DFT results

Compound  System  Method  Remark  Result
interstitial O near the SiO2/Si(111) interface  0.7 Å on the Si side of interface 2, coordinated by 2 Si at charge 0 and by 2 Si at charge -2  r2SCAN meta-GGA  one site in one model; one charge is only metastable; its rebonding leaves an atom further out short of a bond; the defect moves or rebonds away from this site; its depth differs with its charge; the same calculation in HSE06 missed its lab check  0/-1 trap level above the silicon valence band edge 2.83 eV; 0/-2 trap level above the silicon valence band edge 1.96 eV
B on Si's site near the interface of HfO2 on Si(001)  0.0 Å into the amorphous HfO2 from interface 1, the upper (001) face of Si against HfO2  HSE06 hybrid DFT  one site in one model; a metastable level; includes a wider rearrangement of the stack; this method missed its lab check  +1/0 trap level above the silicon valence band edge 0.95 eV
O_N at a two-Si-backed N dangling-bond site near the Si2N2O/Si(001) interface  0.4 Å from interface 1 on the amorphous Si2N2O side  TASK  one site in one model; a metastable level in HSE06; the same calculation in HSE06 missed its lab check  +2/+1 trap level above the silicon valence band edge 0.31 eV
Si vacancy containing added H near the interface of Si3N4 with the (001) face of Si  Si side of interface 1, d = 3.8 Å  HSE06 hybrid DFT  one site in one model; the passivant doesn't stay bonded at the defect; includes a wider rearrangement of the stack; this method missed its lab check  +1/0 trap level above the silicon valence band edge 0.77 eV
V_O near the Si4O5N2/Si(001) interface  2-coordinated site (all Si) in amorphous Si4O5N2, 4.7 Å away from interface 1  r2SCAN meta-GGA  one site in one model; one charge is only metastable; the defect moves or rebonds away from this site; its rebonding leaves an atom further out short of a bond; not converged with the cell's size; the same calculation in HSE06 missed its lab check  +2/+1 trap level above the silicon valence band edge -0.69 eV
an O vacancy near the interface of HfSiO4 on Si(001)  7.1 Å into the amorphous HfSiO4 from interface 1, the upper (001) face of Si against HfSiO4, at a site bonded to 2 Hf + 1 Si  HISS  one site in one model; one charge is only metastable; a nearby site is lower; a lower state of another sort isn't counted; not converged with the cell's size; a lower structure may be missing; the same calculation in HSE06 missed its lab check  +2/+1 trap level above the silicon valence band edge 2.11 eV
H interstitial near the interfaces of ZrO2 on SiO2 on Si(001)  0.7 Å into the amorphous SiO2 from interface 1, the upper (001) face of Si against SiO2, bonded to 2 Si at charge +1, bonded to 1 Zr at charge -1  HISS  one site in one model; its depth differs with its charge; the same calculation in HSE06 missed its lab check  +1/-1 trap level above the silicon valence band edge 0.28 eV
an O vacancy with added Cl near the interface of Al2O3 on Si(001)  0.2 Å into the amorphous Al2O3 from interface 1, the upper (001) face of Si against Al2O3  r2SCAN meta-GGA  one site in one model; a metastable level in HSE06; the same calculation in HSE06 missed its lab check  0/-1 trap level above the silicon valence band edge 0.57 eV
O vacancy near the interface of Hf0.5Zr0.5O2/SiO2 on Si(001)  2.7 Å into the amorphous Hf0.5Zr0.5O2 from interface 2, the first interface of SiO2 with Hf0.5Zr0.5O2, at a site bonded to 1 Hf + 2 Zr  HSE06 hybrid DFT  one site in one model; a metastable level; this method missed its lab check  +1/0 trap level above the silicon valence band edge 0.84 eV; EC − Et (+1/0, Si) 0.29 eV; (+1/0) charge transition level above the VBM of amorphous SiO2 4.31 eV; trap level (+1/0) below EC of a-SiO2 3.16 eV; (+1/0) charge transition level above the VBM of amorphous Hf0.5Zr0.5O2 3.98 eV; trap level (+1/0) below EC of a-Hf0.5Zr0.5O2 1.32 eV